Simulation summary

According to DFT-PBEsol, the (110) surface of MnCo2Al3 (P4/mmm) (6.0 Å film) has a work function Φ of 4.86 eV.